First-principles data

monoclinic BiI2 in C2/m; DFT (LDA); calculated lowest direct bandgap 0.620 eV
YAlO3 in Pnma, +3% biaxial strain in the (100) plane; DFT-PBEsol; calculated lowest direct bandgap 5.374 eV